Simulation summary

When an interfacial N dangling bond backed by two Si and one Ga, with H added, in Si3N4 on the polar faces of Al0.25Ga0.75N (1.4 Å into the a-Si3N4 layer from interface 1 with the (0001) metal face of Al0.25Ga0.75N) is calculated with HSE06 hybrid DFT (remark: one site in one model; a lower structure may be missing; the defect moves or rebonds away from this site; not checked against measurements), the hydrogen binding energy relative to the interstitial 5.7 Å inside amorphous Si3N4, with the Fermi level at the Al0.25Ga0.75N conduction band minimum (positive if bound) is -1.32 eV.